Computed values

* HfTa2Ge2 (No. 127): HSEsol+SOC electronic DOS in a window of about ±0.2 eV centered on the Fermi energy 0.175 states/eV per atom
* V2WSiGe5 (P1): DFT-LDA electronic DOS in a window of about ±0.2 eV centered on the Fermi energy 0.487 states/eV per atom
* AuAg2S2 (No. 12): HSE electronic DOS in a window of about ±0.2 eV centered on the Fermi energy 0.105 states/eV per atom
* Hg2Sn2SeTe3 (C2/m): vdW-DF3-opt1 electronic DOS in a window of about ±0.2 eV centered on the Fermi energy 0.392 states/eV per atom
* V2CoNi2Si4 (P3m1): r²SCAN+SOC electronic DOS in a window of about ±0.2 eV centered on the Fermi energy 0.417 states/eV per atom, largest local spin magnetic moment μ_spin 0.781 μB, maximum absolute local orbital moment 0.016 μB
* CaAgBi2 (No. 129): HSE12 electronic DOS in a window of about ±0.2 eV centered on the Fermi energy 0.417 states/eV per atom
* Co5Pd4Ni (P3m1), -1% uniaxial strain along [1-100]: GGA-PBEsol (remark: doubtful) electronic DOS in a window of about ±0.2 eV centered on the Fermi energy 0.992 states/eV per atom, spin polarisation near the Fermi level -66.74 %, ΔE vs. the undeformed cell 0.994 meV atom⁻¹
* Fe2PtAl3 (No. 123): HLE17 electronic DOS in a window of about ±0.2 eV centered on the Fermi energy 0.705 states/eV per atom, spin polarisation near the Fermi level -50.38 %, largest local spin magnetic moment μ_spin 1.932 μB
* Sr2NiI (P21/m): OFR2 electronic DOS in a window of about ±0.2 eV centered on the Fermi energy 0.584 states/eV per atom
* Sc3Sn3Si2 (P-62m), +5.4% shear strain between [1-100] and [11-20]: r²SCAN electronic DOS in a window of about ±0.2 eV centered on the Fermi energy 0.445 states/eV per atom, ΔE vs. the undeformed cell 0.039 meV atom⁻¹, shear stress σ_s 0.538 GPa
* CoCu (No. 51), P = 20 GPa: PBEsol+SOC electronic DOS in a window of about ±0.2 eV centered on the Fermi energy 0.940 states/eV per atom, largest local spin magnetic moment μ_spin 1.503 μB, maximum absolute local orbital moment 0.082 μB
* La4GeSi3 (Pmm2), -0.75% biaxial strain in the (001) plane: HSE electronic DOS in a window of about ±0.2 eV centered on the Fermi energy 0.679 states/eV per atom, ΔE vs. the undeformed cell 1.496 meV atom⁻¹, average of the two in-plane principal stresses (tension taken as positive) -1.221 GPa
* MnNiSeS (No. 25), [010] axis strained uniaxially by -1%: r²SCAN+rVV10 electronic DOS in a window of about ±0.2 eV centered on the Fermi energy 0.467 states/eV per atom, mean magnitude of the group velocity on the Fermi surface 3.479 10⁵ m/s, ΔE vs. the undeformed cell 0.784 meV atom⁻¹, tension-positive uniaxial stress -1.418 GPa
* Sc2Fe3Ir (No. 166), collinear up-up-down state: v2-sregTM electronic DOS in a window of about ±0.2 eV centered on the Fermi energy 0.794 states/eV per atom, spin polarisation near the Fermi level -23.51 %, largest local spin magnetic moment μ_spin 1.851 μB
* LaZrN2 (No. 166): SCAN electronic DOS in a window of about ±0.2 eV centered on the Fermi energy 0.263 states/eV per atom, mean magnitude of the group velocity on the Fermi surface 7.485 10⁵ m/s
* LaZnGa (No. 194): r²SCAN electronic DOS in a window of about ±0.2 eV centered on the Fermi energy 0.525 states/eV per atom